Q: What does r²SCAN give for Ba2F5(0 1 0) surface (space group Ibam) (terminated by F over Ba)?
A: The specific surface energy is 0.4 J m⁻².

Task: estimate the r²SCAN result for the (11-20) surface of Na3Ca3AlP4 (space group P63mc) (ending in Na (out of NaCaP) over CaP (out of NaCaP) and NaCaAlP2).
Answer: specific surface energy 0.6 J m⁻²

Task: estimate the r²SCAN result for HfZr3O(1 1 1) surface (space group Pm-3m) (terminated by a half-occupied layer of O over HfZr3).
Answer: specific surface energy 1.9 J m⁻²

Q: What does r²SCAN+rVV10 give for the (10-1) surface of TaNi2Te3 (space group P21/m) (ending in 2 Te over Te)?
A: The specific surface energy is 0.2 J m⁻².

Q: What does r²SCAN+rVV10 give for ordered SrTe0.2Se0.8(0 0 1) surface (space group I4/m) (terminated by Sr5TeSe4 over Sr5TeSe4)?
A: The specific surface energy is 0.5 J m⁻².

Q: What does r²SCAN give for the (0001) surface of NiAs-type VP (space group P63/mmc) (ending in half a plane of P over V)?
A: The specific surface energy is 2.5 J m⁻².

Q: What does r²SCAN give for Pt3V2S8(0 1 0) surface (space group Pbam) (terminated by S over Pt and S)?
A: The specific surface energy is 0.4 J m⁻².

Task: estimate the r²SCAN+rVV10 result for Cs2IrCl6(1 1 0) surface (space group Fm-3m) (terminated by 2 Cl over Cs2IrCl2).
Answer: specific surface energy 0.2 J m⁻²

Q: What does r²SCAN give for hexagonal Co3N(11-21) surface (terminated by a half-occupied layer of N over 3 Co)?
A: The specific surface energy is 1.7 J m⁻².

Q: What does r²SCAN give for TmCo2B2C(1 0 1) surface (space group I4/mmm) (terminated by a half-occupied layer of Tm over Co)?
A: The specific surface energy is 2.5 J m⁻².

Q: What does r²SCAN give for the (10-14) surface of Li2AgGe (space group R-3m) (ending in 2 Li over AgGe)?
A: The specific surface energy is 0.7 J m⁻².

Q: What does r²SCAN give for calcite-type GaBO3(10-11) surface (terminated by a half-occupied layer of Ga over O)?
A: The specific surface energy is 1.4 J m⁻².

Task: estimate the r²SCAN result for cubic Laves phase GdIr2(1 1 1) surface (terminated by a half-occupied layer of Ir over Gd).
Answer: specific surface energy 2.1 J m⁻²

Q: What does r²SCAN give for FeNi7(1 1 0) surface (space group Fm-3m) (terminated by a half-occupied layer of Ni over FeNi3)?
A: The specific surface energy is 2.6 J m⁻².

Q: What does r²SCAN+rVV10 give for SbF5(1 1 0) surface (space group C2/c) (terminated by F over F, F, F and F)?
A: The specific surface energy is 0.1 J m⁻².

Q: What does r²SCAN+rVV10 give for ScTeSe4(1 0 0) surface (space group C2/m) (terminated by Se over Se and ScTe)?
A: The specific surface energy is 0.2 J m⁻².

Task: estimate the r²SCAN+U result for the (001) surface of BaW2O6 (space group C2/m) (ending in half a plane of Ba over 3 O).
Answer: specific surface energy 0.7 J m⁻²

Q: What does r²SCAN give for NdCuW2O8(-1 1 1) surface (space group P-1) (terminated by O over O)?
A: The specific surface energy is 0.5 J m⁻².

Task: estimate the r²SCAN result for the (10-11) surface of Ba10Al3Ge7 (space group P63/mcm) (ending in AlGe over Ba).
Answer: specific surface energy 0.6 J m⁻²

Q: What does r²SCAN give for Ti4C3N(0001) surface (space group R-3m) (terminated by a half-occupied layer of N over Ti)?
A: The specific surface energy is 3.3 J m⁻².

Q: What does r²SCAN+U give for the (010) surface of Cs2Mn(SO4)2·6H2O (space group P21/c) (ending in O over OH)?
A: The specific surface energy is 0.3 J m⁻².

Q: What does r²SCAN+rVV10 give for Sb2S6O21(0 0 1) surface (space group P-1) (terminated by O over O and S)?
A: The specific surface energy is 0.2 J m⁻².

Task: estimate the r²SCAN result for gamma-CuTi-type TiAg(1 0 0) surface (terminated by a half-occupied layer of TiAg over TiAg).
Answer: specific surface energy 1.9 J m⁻²

Q: What does r²SCAN give for double perovskite Ba2MgWO6(1 0 0) surface (terminated by a half-occupied layer of Ba over O)?
A: The specific surface energy is 1.3 J m⁻².